compound, space group, case, functional, remark, result, measured
MgTiAgTl, F4̄3m, "(110) facet, 7.2 Å thick film", DFT (PBE), -, surface energy per unit area 0.81 J/m^2, -
Li2FCl, P3m1, "(11-20) surface, 7.1 Å film", r2SCAN0+D4, -, computed smallest valence-to-conduction band gap at the same k-point 8.068 eV, -
CrB, Cmcm, -, DFT-LDA, -, density of states within about 0.2 eV of the Fermi energy 0.671 states/eV per atom; ⟨vF⟩ 3.392 10⁵ m/s, -
SnSiO4, C2, -, revPBE, -, average electron effective mass 0.68 m_e, -
Ti₃Ta₂Ru₅, P2/m, -, rSCAN, -, density of states within about 0.4 eV of the Fermi energy 0.886 states/eV per atom, -
Bi₄Sb₄Se₃STe₈, -, sheet, HSEsol, doubtful, electron affinity 4.16 eV, -
rock-salt CsF, -, "(110) facet, 10.5 Å thick film", HSE06@PBE, -, computed band-gap energy 6.13 eV, bulk CsF (Fm-3m): band gap 10.0 eV
HfSSe, P3m1, "sheet, 1-layer-thick film", DFT-LDA, -, electron affinity 5.28 eV, -
W₄GaS₈, F4̄3m, -, DFT (PBE), -, formation energy from the elements -0.65 eV/atom, -
Zr₃Cu₃PdSi₂, P6̄2m, -, WC, -, density of states within about 0.4 eV of the Fermi energy 0.496 states/eV per atom, -
SnS, Pnma, "(010) facet, 8.1 Å thick film", SCAN, doubtful: it includes the strain energy of another functional's geometry, surface energy per unit area 0.37 J/m^2, -
Cd₂ZnTe₃, Imm2, "(100) facet, 6.7 Å thick film", r2SCAN+D3(BJ), doubtful: it includes the strain energy of another functional's geometry, surface energy per unit area 0.40 J/m^2, -
HfZrN2, Pm, -, DFT (PBEsol), -, density of states within about 0.4 eV of the Fermi energy 0.305 states/eV per atom, -
tetragonal CsAuCl₃ perovskite, -, "neutral interstitial O, cell size N_atoms = 30", HSE06@PBE, -, computed widest gap in the density of states around EF 1.575 eV; computed E_gap (HOMO-LUMO) 0.928 eV, -
Ta2WSi6, C222, "(001) surface, 19.6 Å film", DFT (PBEsol), -, work function Φ 4.11 eV, -
ordered In₀.₅Al₀.₅N, R3m, "(112̄0) facet, 6.7 Å thick film", HSE06@PBE, -, computed smallest valence-to-conduction band gap at the same k-point 2.090 eV, "In0.5Al0.5N (alloy, wurtzite, P63mc): optical gap 2.56 eV (film, sputtered on sapphire, degenerate n-type 10^20-10^21 cm-3, Burstein-Moss shifted)"